## CsPd4P3 in P4/mmm
DFT-r2SCAN results
E_form: -0.48 eV atom⁻¹

## GeSbSe2Br in R3m, #160
r2SCAN+rVV10 results
E_form: -0.31 eV atom⁻¹

## ZrGeAs in P4/nmm
DFT-PBEsol results
E_form: -0.82 eV atom⁻¹

## Hg4SbF5 in C2, #5
r2SCAN+rVV10 results
E_form: -1.53 eV atom⁻¹

## ScYB4 in P6/mmm, #191
DFT-r2SCAN results
E_form: -0.75 eV atom⁻¹

## Sn2Pb2In in I4/mmm, #139
r2SCAN+rVV10 results
E_form: 0.09 eV atom⁻¹

## Cr2BaTlRbO8 in R3m, #160
r2SCAN+rVV10 results
E_form: -2.23 eV atom⁻¹

## BiLi11O7 in C2/c, #15
DFT-r2SCAN results
E_form: -1.88 eV atom⁻¹